{"formula": "LaY2Cu2Ga2", "sg": "R-3m", "xc": "r2SCAN", "La 5d partial density of states at the Fermi level per eV per La atom": 0.30, "La 4f partial density of states at the Fermi level per eV per La atom": 0.066, "Y 4d partial density of states at the Fermi level per eV per Y atom": 0.67, "Cu 3d partial density of states at the Fermi level per eV per Cu atom": 0.070, "Ga 4s partial density of states at the Fermi level per eV per Ga atom": 0.023, "Ga 4p partial density of states at the Fermi level per eV per Ga atom": 0.30}
{"formula": "CeScS3", "sg": "Cmcm", "xc": "r2SCAN", "cell volume per atom [Å^3/atom]": 21.8}
{"formula": "K2Sc2Sb2O", "sg": "I4/mmm", "xc": "r²SCAN+rVV10", "minimum Sc–O interatomic distance [Å]": 2.24, "minimum Sc–Sb interatomic distance [Å]": 3.00, "minimum K–O interatomic distance [Å]": 3.23}
{"formula": "C40 TaSi2", "sg": "P6422", "xc": "r2SCAN", "bare plasma frequency ωpl [eV]": 3.65, "Fermi velocity vF (rms) [×10⁵ m/s]": 4.91, "ρλ [×10⁻¹⁶ Ω m²]": 19.7, "minimum plasma frequency [eV]": 3.34, "maximum plasma frequency [eV]": 4.20, "ρ × λ (best axis) [×10⁻¹⁶ Ω m²]": 19.5, "expt.": "plasma energy = 2.7 eV (optical)"}